Calculated properties

Within r2SCAN meta-GGA, Al3Ni4Ti in No. 139 is found to have a DOS near EF (about ±0.2 eV) of 0.401 states/eV per atom.
Within WC, SnHgSTe in No. 11 is found to have a DOS near EF (about ±0.2 eV) of 0.290 states/eV per atom.
Within HSE06 hybrid DFT, Cu4AgPt3 in No. 25 (uniaxial strain ε = -3% along [010]) is found to have a DOS near EF (about ±0.2 eV) of 0.325 states/eV per atom and a σ (uniaxial, tension positive) of -1.997 GPa.
Within rev-vdW-DF2, MoWTaS6 in No. 8 (+2% biaxial strain parallel to (001), zero out-of-plane strain) is found to have a DOS near EF (about ±0.2 eV) of 0.321 states/eV per atom, an energy relative to the unstrained structure of 5.790 meV atom⁻¹ and a mean in-plane stress σ∥ (positive = tensile) of 2.636 GPa.
Within GGA-PBEsol, Co3SmB2 in No. 191 (uniaxial strain ε = -2.4% along [0001]) is found to have a DOS near EF (about ±0.2 eV) of 1.908 states/eV per atom, a spin polarisation near the Fermi level of 71.30 %, a highest spin moment of any atom of 5.301 μB, an energy relative to the unstrained structure of 1.892 meV atom⁻¹ and a σ (uniaxial, tension positive) of -2.141 GPa.
UNCl in No. 129 was studied in rVV10+SOC (remark: doubtful), where its DOS near EF (about ±0.2 eV) equals 1.105 states/eV per atom.
Within HSE06 hybrid DFT, CaSrP4 in No. 5 (remark: doubtful: the k-mesh, or the interpolation on it, may be too coarse) is found to have a DOS near EF (about ±0.2 eV) of 0.164 states/eV per atom.
Within OFR2, Y3Tl in Pm-3m is found to have a DOS near EF (about ±0.2 eV) of 1.498 states/eV per atom and an average Fermi velocity of 2.272 10⁵ m/s.
Within rev-vdW-DF2, La2AsBr2 in No. 164 is found to have a DOS near EF (about ±0.2 eV) of 0.376 states/eV per atom.
Within GGA-PBEsol, Al2Mo5C3 in No. 166 is found to have a DOS near EF (about ±0.2 eV) of 0.649 states/eV per atom.
Within DFT-LDA, Sn6SiGe3 in No. 44 is found to have a DOS near EF (about ±0.2 eV) of 0.116 states/eV per atom.
Within DFT-LDA, Zn2Ru4VNb in No. 123 is found to have a DOS near EF (about ±0.2 eV) of 0.653 states/eV per atom.
Cu3Ag5 in No. 107 was studied in GGA-PBEsol, where its DOS near EF (about ±0.2 eV) equals 0.253 states/eV per atom, its G_Hill equals 37.29 GPa, its polycrystalline Young's modulus (Hill) equals 102.3 GPa, its C11 equals 163.0 GPa, its C12 equals 116.7 GPa and its C13 equals 121.9 GPa.
Cu2MgBaP2 in No. 164 ((10-10) biaxial strain, ε = +3%) was studied in WC, where its DOS near EF (about ±0.2 eV) equals 0.148 states/eV per atom.
Within r2SCAN meta-GGA, Pd2W3 in No. 139 (+3% biaxial strain parallel to (110), zero out-of-plane strain) is found to have a DOS near EF (about ±0.2 eV) of 0.723 states/eV per atom, an energy relative to the unstrained structure of 44.67 meV atom⁻¹ and a mean in-plane stress σ∥ (positive = tensile) of 14.46 GPa.
Within DFT-LDA, Cu5Ag4Ti in No. 156 (same cell size and shape as CoAg4Cu5) is found to have a DOS near EF (about ±0.2 eV) of 0.395 states/eV per atom.
Within r2SCAN meta-GGA, Hf2RbCl6 in No. 162 is found to have a DOS near EF (about ±0.2 eV) of 0.896 states/eV per atom.
Within GGA-PBEsol, PtNi6Ge in P-6m2 (no spin) is found to have a DOS near EF (about ±0.2 eV) of 1.820 states/eV per atom and a total energy minus that of the run with ferromagnetic starting moments of 2.93 meV per Ni atom.
TlBaO3 in No. 221 was studied in optB88-vdW, where its DOS near EF (about ±0.2 eV) equals 0.716 states/eV per atom.
Within HSE06 hybrid DFT, Pd3V4Ti2 in No. 42 (applied [010]–[001] shear of +4.5%) is found to have a DOS near EF (about ±0.2 eV) of 0.719 states/eV per atom, an energy relative to the unstrained structure of 7.757 meV atom⁻¹ and a shearing stress of 3.626 GPa.
Within SCAN, Ge3SiC2 in No. 1 (under an applied pressure of 5 GPa) is found to have a DOS near EF (about ±0.2 eV) of 0.062 states/eV per atom.
Within r2SCAN meta-GGA, Au2Ca2AsSb in No. 156 ((0001) biaxial strain, ε = +2%) is found to have a DOS near EF (about ±0.2 eV) of 0.068 states/eV per atom and a mean in-plane stress σ∥ (positive = tensile) of 3.730 GPa.
ZnSnPbTe3 in No. 107 was studied in MS-PBEl, where its DOS near EF (about ±0.2 eV) equals 0.163 states/eV per atom.
Within MGGAC, CCrMo in No. 156 is found to have a DOS near EF (about ±0.2 eV) of 0.676 states/eV per atom.
Within GGA-PBEsol, Zn2Pd in No. 12 is found to have a DOS near EF (about ±0.2 eV) of 0.336 states/eV per atom.
PdHfSb in No. 189 was studied in rMS-RPBEl, where its DOS near EF (about ±0.2 eV) equals 0.734 states/eV per atom.
PdFePt2 in No. 44 was studied in HSE06 hybrid DFT, where its DOS near EF (about ±0.2 eV) equals 0.392 states/eV per atom, its spin polarisation near the Fermi level equals -36.13 % and its highest spin moment of any atom equals 3.689 μB.
Al5Cu3IrRu in No. 8 was studied in r2SCAN+SOC, where its DOS near EF (about ±0.2 eV) equals 0.298 states/eV per atom.
Within r2SCAN meta-GGA, MgPb3O in No. 221 (remark: doubtful) is found to have a DOS near EF (about ±0.2 eV) of 0.366 states/eV per atom.
VSr2GeO6 in No. 225 (applied [001]–[110] shear of +0.75%) was studied in GGA-PBEsol, where its DOS near EF (about ±0.2 eV) equals 0.426 states/eV per atom, its spin polarisation near the Fermi level equals 100 %, its highest spin moment of any atom equals 0.967 μB, its energy relative to the unstrained structure equals 0.245 meV atom⁻¹ and its shearing stress equals 0.948 GPa.
Ni4Hf3 in No. 139 (same cell size and shape as Ti3Ni4) was studied in HSE06 hybrid DFT, where its DOS near EF (about ±0.2 eV) equals 0.408 states/eV per atom.
Within WC, RuNbSi in No. 189 is found to have a DOS near EF (about ±0.2 eV) of 0.736 states/eV per atom.